DFT results

compound & system & method & remark & Fermi contact term for ⁶⁹Ga [MHz] & anisotropic part (A∥ − a_iso)/2 of the ⁶⁹Ga hyperfine interaction [MHz] \\
\hline
monoclinic gallium(III) oxide & complex of a Fe substitutional on Ga and a Zr substitutional on Ga, charge +1, spin 5/2, on the Ga site with 6 O at a mean 2.00 Å and the Ga site with 6 O at a mean 2.00 Å, about C1 symmetry, nucleus: Ga with 4 O at 1.83 to 1.86 Å, 3.29 Å from the atom with the most spin & PBEsol on HSE06 geometries & the isotropic part lacks core polarization & 9.66 & 1.01 \\
gallium nitride (GaN) & complex of a B substitutional on Ga and a Fe substitutional on Ga, charge -1, spin 2, about C1 symmetry, nucleus: Ga with 4 N at 1.90 to 2.01 Å, 3.09 Å from the atom with the most spin & DFT-HSE06 & the isotropic part lacks core polarization & 6.74 & 0.54 \\
gallium arsenide (GaAs) & complex of a Ga-on-As antisite defect and a Si substitutional on As, charge +1, spin 1, about Cs symmetry, nucleus: Ga with 3 Ga at 2.55 to 2.59 Å, part of the defect and with the most spin & DFT-HSE06 & the ground state is unsure; the isotropic part lacks core polarization & -149 & -41.8 \\